rev-vdW-DF2 gives HCOO adsorbed on Ru(0001) precovered with 4.9 C2H5 per nm² (1.02 nm² cell) (remark: this method missed its lab check on clean surfaces; the layer has a lower arrangement that the search missed; the search may have missed a lower arrangement of the layer) a formation energy E_f with respect to gaseous H2O, CH4 and H2 of 0.48 eV and a change in adsorption energy relative to the clean surface (positive = weaker binding) of -0.19 eV.
HSE06 hybrid DFT predicts that H interstitial in the interfacial region of Al2O3 on As-terminated (001) GaAs (8.8 Å into the GaAs from interface 1, the upper As-terminated (001) face of GaAs against Al2O3, bonded to 1 As + 1 Ga at charge +1, bonded to 1 Ga at charge -1, Fermi level at the VBM of GaAs, against H2 molecules) (remark: one site in one model; not checked against measurements) has an E_f (q = +1) of 0.78 eV, an E_f (q = 0) of 2.02 eV and an E_f (q = -1) of 2.36 eV.
optB88-vdW//rev-vdW-DF2 gives CH3N(CH2)CH2CH2N adsorbed on Al-terminated Ni2Al3(10-11) (remark: the same calculation in rev-vdW-DF2 missed its lab check) a formation energy E_f with respect to gaseous CH4, NH3 and H2 of 1.41 eV.
r²SCAN+rVV10//rev-vdW-DF2 predicts that Ti(N(CH3)2)Cl adsorbed on Si/Ti-terminated Ti5Si3(0001) (remark: the same calculation in rev-vdW-DF2 missed its lab check; run without spin, with rev-vdW-DF2's change with spin added; the program warned about an electronic state) has a formation energy (reference states: Ti(s), CH4(g), NH3(g), HCl(g), H2(g)) of -2.18 eV.